DFT results

Compound; Symmetry; Method; a-axis lattice constant [Å]; c lattice constant [Å]
Cs2CuMnF6; R3m; PBE+U; 6.290; 30.59